MACE-MPA-0 (machine-learned potential) predicts that Hf2Zr2S3O3 (Cm) (remark: doubtful: the cell and its end members may not have kept one structure) has an energy of mixing from HfZrS3 and HfZrO3 in the C2/m structure of -8.421 meV/atom.